Simulation summary

At the revM06 level, Zr2SnSiTe2 (P-4m2, no. 115) (remark: doubtful) shows a calculated widest gap near the Fermi level of 1.450 eV and a calculated gap between filled and empty levels of 1.450 eV.
According to r²SCAN, Rb2Pt4SeS5 (Cm, no. 8) has a formation energy of -0.8 eV/atom.